We ran mBEEF on the Ti_Hf defect in YHfGe (yttrium hafnium germanide) in P4/nmm, tetragonal (1-in-8 replacement) (remark: doubtful: it includes the strain energy of another functional's geometry) and found that its substitutional energy is 0.0 eV.
When Rb2GeClI3 in Immm, orthorhombic is calculated with PET-MAD-S 1.6 (machine-learned potential), the bulk modulus B0 is 16 GPa.
We ran HISS on a (100) slab of IrNi4 intermetallic (around 8 Å thick, {310} surface in the parent cubic setting, substitutional Pt on the outermost Ni sites) and found that its DOS within ~0.2 eV of EF is 0.218 states/eV per atom, its spin polarization P close to the Fermi level is -1.42 % and its largest atomic spin magnetic moment is 1.299 μ_B.
When the neutral V_Bi defect in La6AlBi intermetallic in P4/mmm, tetragonal (32 atoms per supercell, pure elements as reference) is calculated with r2SCAN+D3(BJ)+SOC, the defect formation enthalpy ΔHf is 4.1 eV.